First-principles data

compound, space group, system, functional, remark, result
InAlBP3, Cm, +1.2% [010] uniaxial strain, r²SCAN, -, ΔE vs. the undeformed cell 1.144 meV per atom; axial stress under uniaxial loading (tensile positive) 1.678 GPa
ordered BeZn0.5Hg0.5S2, P-42m, "+1% biaxial strain in (001), no Poisson relaxation", LDA, -, ΔE vs. the undeformed cell 1.754 meV per atom; ⟨σ∥⟩ (tension positive) 1.801 GPa
CsCl-type NiAl, -, +1% [110] uniaxial strain, PET-MAD-S 1.6 (machine-learned potential), -, ΔE vs. the undeformed cell 0.651 meV per atom; axial stress under uniaxial loading (tensile positive) 1.807 GPa
CaSnTe2, P4/mmm, -3% (001) biaxial strain, PBEsol, -, ΔE vs. the undeformed cell 24.38 meV per atom; ⟨σ∥⟩ (tension positive) -4.439 GPa
MnFeInGa, Pmmm, "-3% biaxial strain in (010), no Poisson relaxation", SevenNet-l3i5 (machine-learned potential), doubtful: it relaxed to a cell whose proportions differ from the given one's by over 8%, ΔE vs. the undeformed cell 15.02 meV per atom; ⟨σ∥⟩ (tension positive) -5.816 GPa
Ga2AlP2As, I-4m2, -2.25% (001) biaxial strain, r2SCAN+D3(BJ), -, ΔE vs. the undeformed cell 9.777 meV per atom; ⟨σ∥⟩ (tension positive) -3.387 GPa
rock-salt PbSe, -, "[110], [001] shear strain component = +4.5%", GFN1-xTB (tight binding), -, ΔE vs. the undeformed cell 2.696 meV per atom; τ 0.726 GPa
GaBr2I, P63/mmc, -0.5% (11-20) biaxial strain, PBEsol, -, ΔE vs. the undeformed cell 0.079 meV per atom; ⟨σ∥⟩ (tension positive) -0.061 GPa
27R-SiC, -, +1% [0001] uniaxial strain, r²SCAN, -, ΔE vs. the undeformed cell 1.804 meV per atom; axial stress under uniaxial loading (tensile positive) 5.561 GPa
fcc Cu, -, -2% [001] uniaxial strain, MEAM (force field), -, ΔE vs. the undeformed cell 1.046 meV per atom; axial stress under uniaxial loading (tensile positive) -1.380 GPa
RbPtO6I, P312, -1.6% (11-20) biaxial strain, PET-OMat-S (machine-learned potential), -, ΔE vs. the undeformed cell 2.394 meV per atom; ⟨σ∥⟩ (tension positive) -1.440 GPa
Cu3Sn, P63/mmc, +1.5% (11-20) biaxial strain, PBEsol, -, ΔE vs. the undeformed cell 2.523 meV per atom; ⟨σ∥⟩ (tension positive) 2.014 GPa